crystal	space group	theory	result
PaOTe	P4/nmm, No. 129	r²SCAN+rVV10	saturation magnetization 0.18 T; spin polarization at E_F 89 %
mercury osmium chloride (Hg2OsCl8)	C2/m, No. 12	r²SCAN+rVV10	convex hull distance ΔE_hull 50 meV atom⁻¹; cohesive energy of the solid 2.59 eV per atom; mass per unit volume 4.91 g cm⁻³; heat of formation with spin-orbit effects included -0.714 eV per atom
Rb2HfTeS2	Cmcm, No. 63	r²SCAN+rVV10	calculated lowest direct bandgap including spin-orbit interaction 1.68 eV
Ti2Nb3Cu2	C2/m	r2SCAN	unsigned quadrupole coupling constant (QCC) of Cu 9.61 MHz; highest NQR transition frequency for Cu 5.48 MHz
CsLaMnS3	Cmcm	r²SCAN+rVV10	ΔE to next VB (same spin) 0.00 eV
MnTi(BO3)2	R-3	r²SCAN+U	main component V_zz of the EFG tensor at Mn -1.57 ×10²¹ V/m²; Mn quadrupolar asymmetry parameter η_Q 0.00; unsigned quadrupole coupling constant (QCC) of Mn 12.6 MHz; highest NQR transition frequency for Mn 3.77 MHz; main component V_zz of the EFG tensor at Ti -1.28 ×10²¹ V/m²; Ti quadrupolar asymmetry parameter η_Q 0.00
potassium thallium cobalt fluoride (K3TlCo2F9)	P-3m1, No. 164	r²SCAN+U	convex hull distance ΔE_hull 81 meV atom⁻¹; mass per unit volume 4.36 g cm⁻³; heat of formation with spin-orbit effects included -2.525 eV per atom
cesium silver lead fluoride (Cs2Ag2PbF6)	C2/m, No. 12	r2SCAN	main component V_zz of the EFG tensor at Cs -3.06 ×10²¹ V/m²; Cs quadrupolar asymmetry parameter η_Q 0.10; unsigned quadrupole coupling constant (QCC) of Cs 0.254 MHz; highest NQR transition frequency for Cs 0.054 MHz; main component V_zz of the EFG tensor at Ag 15.2 ×10²¹ V/m²; Ag quadrupolar asymmetry parameter η_Q 0.60